Computed values

Task: estimate the hybrid DFT (HSE06) result for β-Bi2Pd (remark: without LO-TO splitting).
Answer: highest-frequency Γ mode without LO–TO splitting 102 cm⁻¹